First-principles data

With r2SCAN meta-GGA, we obtain for a sheet of MoReTe4 a density of states within about 0.2 eV of the Fermi energy of 0.334 states/eV per atom.

With GFN1-xTB (tight binding), we obtain for 2H-NbS2 a density of states within about 0.2 eV of the Fermi energy of 1.459 states/eV per atom.

Calculations on Cd2Si2As3I3 [Cm] with r²SCAN+rVV10 (remark: doubtful) yield a density of states within about 0.2 eV of the Fermi energy of 0.161 states/eV per atom.

With DFT (PBE), we obtain for Fe3TeO6 [R3] a density of states within about 0.2 eV of the Fermi energy of 0.730 states/eV per atom, a spin polarization P close to the Fermi level of -36.91 % and a largest local spin magnetic moment μ_spin of 3.654 μ_B.